* La6TiNbBi10 (space group P-31m): vdW-DF2 (remark: doubtful: it includes the strain energy of another functional's geometry) energy of mixing from La3TiBi5 and La3NbBi5 in the P63/mcm structure -0.282 meV/atom